Computed values

| compound | symmetry | method | transverse wave speed c_T in a polycrystalline solid [km/s] | Debye temperature from elastic wave velocities [K] |
|---|---|---|---|---|
| Ba4Ru4AsP3F4 | I4mm | PET-MAD-S 1.6 (machine-learned potential) | 2.555 | 312.3 |
| SrCa₇Ni₄ | P1, triclinic | PET-OMat-S (machine-learned potential) | 2.121 | 227.4 |
| CdHg₂Te₃ | Cmc2₁, orthorhombic | GGA-PBEsol | 1.371 | 141.1 |
| Ni₄Au₂Cu₂Ag | Cm, monoclinic | MACE-MPA-0 (machine-learned potential) | 2.033 | 285.4 |
| Al₃Ga₃S₆TeSe₂ | Cm, monoclinic | PET-OMat-S (machine-learned potential) | 2.470 | 280.0 |
| Hf₄Ti₈BiSb₃ | Cm, monoclinic | PET-MAD-S 1.6 (machine-learned potential) | 2.061 | 254.8 |
| SnPb₂P₂Se₆ | P3, trigonal | PET-OMAD-S (machine-learned potential) | 1.394 | 155.1 |
| Ba₅TaNb₃O₁₅ | P3m1, trigonal | MACE-MPA-0 (machine-learned potential) | 2.857 | 384.7 |
| Nb₂WSi₄Ge₂ | C2, monoclinic | r²SCAN | 4.316 | 578.8 |
| GaAl4N5 | Immm | GGA-PBEsol | 6.550 | 1052 |
| Bi₆Sb₄SeS | C2/m, monoclinic | GGA-PBEsol | 1.310 | 142.6 |
| LaYSc₂Cu₄O₈ | C2/m, monoclinic | MACE-MPA-0 (machine-learned potential) | 2.683 | 363.5 |